According to r²SCAN+rVV10, HfBr4 on dried a-SiO2, free OH density 1.4 × 10¹⁴ cm⁻², with strained, exposed Si (0.69 intact molecules per nm²) (remark: one small patch, and a learned potential made the glass; the surface is metastable, as it has a lower form; at best metastable, as a reacted form is lower in r2SCAN+rVV10) has a shortest bond from adsorbate Hf to surface O of 2.29 Å, a shortest O-H···Br hydrogen bond length, from surface H to acceptor Br of 2.53 Å and a largest adsorption-induced change in Br-Hf bond length of 0.073 Å.